Simulation summary

Compound  Space group  Case  Method  Remark  E_surf [J m-2]
L11 PtCu  -  (10-10) surface plane, 3.9 Å film  MEAM (force field)  -  1.63
Cu2PdSn  P21/m  (010) surface plane, 6.6 Å film  DFT-r2SCAN  -  1.06
HfZr2N3  I4/mmm  (110) surface plane, 6.9 Å film  PET-OMAD-S (machine-learned potential)  -  1.42
LaRh2As2  P4/nmm  (100) surface, 8.7 Å film  DFT-r2SCAN  doubtful: it includes the strain energy of another functional's geometry  1.00